Calculated properties

At the r2SCAN+rVV10 level, the band of the O-H stretch of weakly hydrogen-bonded OH bonded to Si (the lower in wavenumber of 2 such; one mode per cell) at the reacting site before the step O-SiMe3* + MoO2Cl2 → O-MoO2Cl* + SiMe3Cl (earlier: SiMe3(NMe2) binds at O-H and loses NMe2 as HNMe2) on α-cristobalite SiO2(101) slab bearing 4.9 single silanols (≡Si-OH) per square nanometer of surface (lateral cell size 1.6 nm²) (remark: not checked against measurements) shows an absolute IR intensity A per cell (E-field perpendicular to the surface) of 15 km/mol.